Simulation summary

crystal; symmetry; system; theory; result
CaCu2Au4; I4/mmm; -; DFT-r2SCAN; "theoretical density 12.85 g cm⁻³; energy relative to competing phases 33 meV per atom; cohesive energy 3.71 eV atom⁻¹; DOS at EF 0.35 per eV per atom"
K3V3O8; #164; element: V; PBEsol+U+V (U and V by linear response); largest magnetic moment on any atom calculated with PBEsol+U+V 1.54 μ_B
CdAlBiTe; #160; (11-20) surface; DFT-PBEsol; specific surface energy 0.35 J m⁻²
K3Ag9Sb4S12; #82; -; G0W0 from r2SCAN; theoretical difference between the direct and fundamental G0W0 band gaps without excitonic effects 0.09 eV
TeO2 (tellurium dioxide); #19; -; G0W0 from r2SCAN, before the exciton; theoretical G0W0 band gap without excitonic effects 4.73 eV
Ni6GeSb; #187; -; DFT-r2SCAN; formation energy per atom -0.13 eV atom⁻¹
Sn(SO4)2 (tin(IV) sulfate); #15; -; r2SCAN+rVV10; "r2SCAN phonon thermal conductivity in the a direction at 300 K from Boltzmann transport theory 1.59 W/m·K; κL along b at 300 K (r2SCAN, phonon BTE) 0.94 W/m·K; lattice thermal conductivity κL in the c direction at 300 K from the phonon BTE with the r2SCAN functional 2.69 W/m·K; MFP below which phonons contribute 50% of κ_lat at 300 K (r²SCAN, BTE) 12.9 nm; r2SCAN-BTE orientationally averaged lattice thermal conductivity at 300 K in the isotopically pure limit 1.48 W/m·K; four-phonon contribution to the total scattering rate of heat-carrying phonons at 300 K (BTE, r2SCAN) 23.7 %"
Ba2ZnSi2O7; #15; -; r2SCAN's bands fitted to HSE06's (with spin-orbit coupling); band gap used in the calculation (HSE06 with spin-orbit coupling) 5.91 eV
Y3BiO7; #63; -; DFT-r2SCAN; magnetic moment per atom 0.00 μ_B/atom
Al2AsP; #122; -; r2SCAN+rVV10; volume per atom 21.5 Å³/atom
In2AlAs3; #119; (116) surface; DFT-r2SCAN; ionization energy 5.29 eV
Cs3Nd(PO4)2; P21/m; -; HSEsol; formation energy per atom -2.71 eV atom⁻¹